DFT results

Calculations on VWMo3 (Cmcm, orthorhombic) with r²SCAN yield a states at the Fermi level per eV per atom of its element (V 3d) of 0.52, a states at the Fermi level per eV per atom of its element (W 5d) of 0.28 and a states at the Fermi level per eV per atom of its element (Mo 4d) of 0.30.

With r²SCAN, we obtain for Mg9In2Bi (P4/mmm, tetragonal) an elastic constant (C11) of 71.3 GPa, an elastic constant (C12) of 31.5 GPa, an elastic constant (C13) of 28.8 GPa, an elastic constant (C33) of 75.6 GPa, an elastic constant (C44) of 19.2 GPa and an elastic constant (C66) of 23.6 GPa.

Calculations on Ba2Pd6SiP (R-3m, rhombohedral) with r²SCAN yield an interband ε2 (3 eV) of 11 and an interband ε2 (5 eV) of 5.0.

With r2SCAN shifted to the HSE06 gap, we obtain for K2Np3TiO12 (R-3m) a refractive index at long wavelengths of 2.06, an electronic permittivity of 4.26, a refractive index at 589 nm of 2.15, a birefringence at long wavelengths of 0.022, a birefringence at 589 nm of 0.013 and a Abbe number of 18.

With r2SCAN shifted to the HSE06 gap, we obtain for Ca3(SeO4)(TeO3)2 (P21, monoclinic) a refractive index at long wavelengths of 1.81, an electronic permittivity of 3.27, a refractive index at 589 nm of 1.84, a birefringence at long wavelengths of 0.077, a birefringence at 589 nm of 0.084 and a Abbe number of 37.

Calculations on WMo2Ga8 (C2/m, monoclinic) with r²SCAN yield a states at the Fermi level per eV per atom of its element (W 5d) of 0.16, a states at the Fermi level per eV per atom of its element (Mo 4d) of 0.21, a states at the Fermi level per eV per atom of its element (Ga 4s) of 0.001 and a states at the Fermi level per eV per atom of its element (Ga 4p) of 0.010.

With r²SCAN, we obtain for Ca2HfZrO6 (P21/c, monoclinic) a nearest neighbours (Hf–O) of 2.08 Å, a nearest neighbours (Zr–O) of 2.10 Å and a nearest neighbours (Ca–O) of 2.33 Å.

With r²SCAN, we obtain for Mg2Rh5AlB2 (P4/mbm, tetragonal) an absorption of a small sphere in water (400 to 700 nm) of 19 μm²/μm³ and an absorption of a small sphere in water (700 to 1350 nm) of 7.2 μm²/μm³.